First-principles data

Within DFT-HSE06, TcTlCsFCl5 in Imm2 (remark: doubtful: the average over energy may be far from the value at the Fermi level itself, and can even change the other way) is found to have a near-Fermi-level density of states (DOS, window half-width ≈ 0.4 eV) of 0.343 states/eV per atom. The Sb_Sn defect (site 3 of 4) in Sn7Ru2La3 in P2/m (1 in 14) was studied in DFT-PBEsol, where its near-Fermi-level density of states (DOS, window half-width ≈ 0.4 eV) equals 0.609 states/eV per atom. Ta2OsRu in C2 was studied in SCAN, where its near-Fermi-level density of states (DOS, window half-width ≈ 0.4 eV) equals 0.628 states/eV per atom. Mg substituting for Cu in Cu2HgGeS2Te2 in Fmm2 (1 in 8) was studied in r²SCAN+SOC, where its near-Fermi-level density of states (DOS, window half-width ≈ 0.4 eV) equals 0.146 states/eV per atom. Within rMS-RPBEl, Ti substituting for V in A15 V3Pd in Pm-3n (1 in 24) is found to have a near-Fermi-level density of states (DOS, window half-width ≈ 0.4 eV) of 1.248 states/eV per atom. Within r²SCAN+SOC, the Si_As defect in Ag4BaAs2 in P4_2/mnm (1 in 8) is found to have a near-Fermi-level density of states (DOS, window half-width ≈ 0.4 eV) of 0.244 states/eV per atom. Within DFT-HSE06, the neutral C_i defect in CrMoW2N4 in P-6m2 (32-atom cell) (remark: doubtful: the cells may be in different spin or electronic states, so their differences needn't come from the stated change) is found to have a near-Fermi-level density of states (DOS, window half-width ≈ 0.4 eV) of 0.334 states/eV per atom. AlCuIrTi in F-43m was studied in vdW-DF3-opt1, where its near-Fermi-level density of states (DOS, window half-width ≈ 0.4 eV) equals 0.656 states/eV per atom. Within DFT-PBEsol, the neutral v_Cr defect in xieite (Cr2FeO4) (42-atom cell) (remark: doubtful: the moment doesn't fit the electron count, so bands are partly filled on this k-mesh) is found to have a near-Fermi-level density of states (DOS, window half-width ≈ 0.4 eV) of 0.387 states/eV per atom, an electron spin polarization in an energy window around EF of -7.13 %, a total magnetic moment per cell of 3.172 μ_B and a largest on-site spin moment of 3.531 μ_B. Within DFT-PBEsol, the Mo_Ni defect in δ-Ni2Al3 (1 in 12) is found to have a near-Fermi-level density of states (DOS, window half-width ≈ 0.4 eV) of 0.388 states/eV per atom. Within DFT-r2SCAN, a neutral Hf vacancy (site 5 of 5) in Hf5ZrC3N3 in P3m1 (36-atom cell) is found to have a near-Fermi-level density of states (DOS, window half-width ≈ 0.4 eV) of 0.153 states/eV per atom. Within DFT-PBEsol, Ni3Sc2Si in P6_3/mmc is found to have a near-Fermi-level density of states (DOS, window half-width ≈ 0.4 eV) of 0.608 states/eV per atom. The Sn_Al defect (site 1 of 5) in Al5Ru8Ti3 in I4mm (1 in 10) was studied in r²SCAN+D3(BJ), where its near-Fermi-level density of states (DOS, window half-width ≈ 0.4 eV) equals 0.612 states/eV per atom. AgCu3Ni2Sn2 in C2/m was studied in DFT-PBEsol, where its near-Fermi-level density of states (DOS, window half-width ≈ 0.4 eV) equals 0.366 states/eV per atom. Within r²SCAN+D3(BJ)-ATM, the Hf_Zr defect in ZrLaTe3 in C2/m (1 in 6) is found to have a near-Fermi-level density of states (DOS, window half-width ≈ 0.4 eV) of 0.515 states/eV per atom. Within DFT-r2SCAN, the neutral v_Mg defect (site 3 of 3) in RuMg3 in I4/mmm (32-atom cell) is found to have a near-Fermi-level density of states (DOS, window half-width ≈ 0.4 eV) of 0.537 states/eV per atom.